First-principles data

one-shot HSE06 on r²SCAN+rVV10 orbitals and geometries run on m-HfO2 (100) slab in vacuum (P21/c, 6 cation layers), with 2 adsorbed HF per face in a 27 Å² surface unit cell (remark: not checked against measurements; sensitive to the arrangement of H) finished: shift in bulk-based ionization potential from the bare-slab value (averaged over both surfaces) = 0.03 eV